At the HSEsol level, Co₃Si [Pmmn] shows a density of states within about 0.2 eV of the Fermi energy of 0.212 states/eV per atom, a spin polarisation near the Fermi level of 14.50 % and a largest local magnetic moment (spin contribution) of 1.809 μ_B.